Computed values

Within diffusion Monte Carlo on cohesion (with LDA's fixed nodes, against r2SCAN+rVV10), Be₄As₂S (P3m1, no. 156) is found to have a correction by diffusion Monte Carlo to the cohesive energy of -0.38 eV per atom.
Al₄CON₂ (Pmn2₁, no. 31) was studied in diffusion Monte Carlo on cohesion (with LDA's fixed nodes, against r2SCAN), where its correction by diffusion Monte Carlo to the cohesive energy equals 0.00 eV per atom.
MgBe₈C₃N₂ (I4̄m2, no. 119) was studied in diffusion Monte Carlo on cohesion (with LDA's fixed nodes, against r2SCAN), where its correction by diffusion Monte Carlo to the cohesive energy equals -0.29 eV per atom.
Y₄Zr₄O₅N₄I₆ (Immm, no. 71) was studied in diffusion Monte Carlo on cohesion (with LDA's fixed nodes, against r2SCAN+rVV10), where its correction by diffusion Monte Carlo to the cohesive energy equals -0.04 eV per atom.